A sheet of Mo2SeTe3 was studied in LDA, where its density of states within about 0.2 eV of the Fermi energy equals 0.286 states/eV per atom.
Within PBEsol, L11 PtPd (remark: doubtful) is found to have a density of states within about 0.4 eV of the Fermi energy of 1.599 states/eV per atom.
Within MACE-MPA-0 (machine-learned potential), YAl4BN6 [P3m1] is found to have a ΔH_f of -1.1 eV atom⁻¹.
ErGd2Ni3Ga8 [Immm] was studied in PBE+U, where its volume per atom equals 17 Å³ per atom.
Sc2GaY2N5 [I4/mmm] (+1% uniaxial strain along [100], other dimensions held) was studied in PBEsol, where its E(ε) − E(0) equals 1.263 meV per atom and its applied uniaxial stress (σ > 0 for tension) equals 3.333 GPa.
Within B3LYP, Al2NP [P3m1] (-4.5% biaxial strain in the (0001) plane, other dimensions held) is found to have a calculated bandgap energy of 0.4 eV.
Mg4CdZnO6 [P2/m] was studied in PBEsol, where its ΔH_f equals -2.3 eV atom⁻¹.
Zn3Cd3Sb4 [P-42m] (at 6 GPa) was studied in PBEsol, where its density of states within about 0.2 eV of the Fermi energy equals 0.231 states/eV per atom.
Cd6SeTe5 [P2/m] was studied in r2SCAN, where its mean bond length between the Cd site and its 6 nearest neighbours equals 3.029 Å.
As measured, PtIn2 (Fm-3m) has a density of 10.94 g/cm³ (damiaoite) and a = 6.366 Å (cubic). PtIn2 [Fm-3m] was studied in PBE, where its crystallographic density D_x equals 10.37 g/cm3, its average nearest-neighbour interatomic distance equals 2.806 Å, its length of lattice vector a equals 6.479 Å and its mean bond length between the In site and its 4 nearest neighbours equals 2.806 Å.
Within MACE-MPA-0 (machine-learned potential), Rb2PtH4 [I4/mmm] is found to have a volume per atom of 21 Å³ per atom.
RuCoNiAl6 [P3m1] was studied in r2SCAN (remark: doubtful: it includes the strain energy of another functional's geometry), where its ΔH_f equals -0.3 eV atom⁻¹.
BN (boron nitride) [Fmm2] was studied in PET-OMAD-S (machine-learned potential) (remark: doubtful: it includes the strain energy of another functional's geometry), where its ΔE (vs. R3m phase) equals 1.20 meV per atom.
Within PBEsol, BaCr2Sb2S [P4/mmm] is found to have a volume per atom of 23 Å³ per atom.
Within PBE, WCr3O8 [Pm] (-1% biaxial strain in the (001) plane) is found to have a length of lattice vector a of 4.776 Å, a unit cell dimension b of 2.912 Å, a cell parameter along the c axis of 9.612 Å, a crystallographic density D_x of 5.813 g/cm3, an average nearest-neighbour interatomic distance of 1.902 Å and a minimum distance from O to its nearest neighbors of 1.844 Å.
Ni2ZnSi [Fm-3m] was studied in PBEsol, where its single-crystal elastic constant C44 equals 94.78 GPa and its Poisson's ratio ν_H in the Hill approximation equals 0.385.
Within PBE, ZrNbN2 [P-6m2] (+3% uniaxial strain along [11-20]) is found to have a volume per atom of 12 Å³ per atom.
Measurements on unstrained C (diamond, Fd-3m) find a highest zone-centre phonon of 1332.3 cm⁻¹ (Raman). Within r2SCAN, cubic diamond (carbon) (-1.5% uniaxial strain along [110], other dimensions held) (remark: without LO-TO splitting) is found to have a highest optical phonon frequency at Γ of 1365 cm-1.
Within GFN1-xTB (tight binding), In5ScN6 [P31m] is found to have a lowest q = 0 optical phonon frequency ν_opt (minus sign if imaginary) of 72.11 cm-1.
Within PBE, ordered Ge0.25Si0.75C [Pm] (remark: doubtful: it includes the strain energy of another functional's geometry) is found to have a ΔH_f of 0.6 eV atom⁻¹.
Experiment gives V2S5 (phase not stated) at ambient pressure a density of 3 g/cm³ (specific gravity). Within PBE, V2S5 (vanadium(V) sulfide) [Pmmn] (at 1.5 GPa) is found to have a crystallographic density D_x of 2.541 g/cm3, an average nearest-neighbour interatomic distance of 2.134 Å and a shortest V nearest-neighbor distance of 2.010 Å.
Within PBE, ordered Sc0.6Al0.4N [R-3m] (+0.8% biaxial strain in the (0001) plane) is found to have a calculated bandgap energy of 0.5 eV.
Within PBE, CaPb2 [P63/mmc] is found to have a density of states within about 0.2 eV of the Fermi energy of 0.422 states/eV per atom.
ordered PbS0.375Se0.625 [Pm] was studied in PBEsol (remark: doubtful: the gap is so narrow that the bands may be inverted), where its conduction-band effective mass equals 0.12 m_0.